Calculated properties

MACE-MPA-0 (machine-learned potential) predicts that the (010) Sc₂CoSiGe surface [C2/m, monoclinic] (7.8 Å film) has a surface energy σ of 1.80 J m⁻². TM predicts that O substituting for N (next to 2 Hf and 4 Nb) in HfNb4N5 [I4/m] (1 in 20) has a DOS near EF (about ±0.4 eV) of 0.321 states/eV per atom. LC-ωPBE predicts that copper(I) nitrate [R-3c, rhombohedral] has a calculated largest gap near EF of 6.399 eV and a calculated highest occupied to lowest unoccupied eigenvalue gap of 6.399 eV. BEEF-vdW gives the (11-20) MgHf₂C surface [R3m, rhombohedral] (4.9 Å film) a DOS near EF (about ±0.2 eV) of 1.043 states/eV per atom. hybrid DFT (HSE06) gives the (11-20) surface of Cs2LiIrBr6 [P-3m1] (7.4 Å film) an ionization potential (IP) of 6.10 eV. PET-OMat-S (machine-learned potential) gives MgGaAlSeS2Te [P1] a polycrystalline transverse sound velocity of 2.345 km/s and a Debye temperature ΘD from the average sound velocity of 261.4 K. GAM gives the (100) CdHgOSe surface [Pca2₁, orthorhombic] (16.7 Å film) an ionization potential (IP) of 5.25 eV. optB88-vdW predicts that the (100) surface of LaHS2 [P21/m] (15.6 Å film) has an ionization potential (IP) of 5.64 eV. MS-PBEl predicts that a neutral vacant silicon site (Va_{Si}) (site 2 of 2) in MoSi₃C₄ [Pmm2, orthorhombic] (32-atom cell) has a DOS near EF (about ±0.4 eV) of 0.364 states/eV per atom. DFT (PBEsol) gives a neutral Au-on-Pd antisite in PdAuIn4 [P4/mmm] (24-atom cell, from the pure elements) a defect formation energy of 0.55 eV. SCAN+rVV10 gives a neutral Se vacancy (next to 3 Bi) in a sheet of BiAsSe3 (45-atom cell) a calculated largest gap near EF of 0.681 eV and a calculated highest occupied to lowest unoccupied eigenvalue gap of 0.681 eV. PBEsol+SOC predicts that the (110) V₂CrCo surface [P4/mmm, tetragonal] (4.1 Å film) (remark: doubtful: it includes the strain energy of another functional's geometry) has a surface energy σ of 2.91 J m⁻². r2SCAN+rVV10 gives the (110) IrNi₃CuAl₅ surface [P4mm, tetragonal] (6.2 Å film) a DOS near EF (about ±0.2 eV) of 0.435 states/eV per atom. PBEsol+DMFT predicts that substitutional iron on the germanium site (Fe_{Ge}) in AgGeSiP₃ [Cm, monoclinic] (25% Fe) has a max. long-lived d moment (PM state) of 0.583 μB and a maximum instantaneous local moment of a d shell of 1.718 μB. DFT (PBEsol) gives the (11-20) YGaGe surface [P3m1, trigonal] (6.2 Å film) (remark: doubtful: the cells may differ in a second way, such as a distortion that only some of them made, so their differences needn't come from the stated change) a surface energy σ of 1.05 J m⁻². BEEF-vdW gives a neutral titanium antisite on the silicon site (Ti_{Si}) in Ti₄SiN₂ [Cmcm, orthorhombic] (42-atom cell) a DOS near EF (about ±0.4 eV) of 0.578 states/eV per atom.